DFT results

* P6₃mc phase of ZnO with 1.39% of its zinc atoms replaced by indium (5.9×10²⁰ cm⁻³), periodic dopants in charge state q = 0, undoped lattice parameters from r2SCAN, w/o SOC: DFT (r2SCAN) (remark: the same calculation in HSE06 missed its lab check) Fermi level above the valence band edge 2.018 eV, rise of the absorption edge 0.873 eV, optical effective mass of the electrons 0.401 m_e, unscreened plasma energy 1.42 eV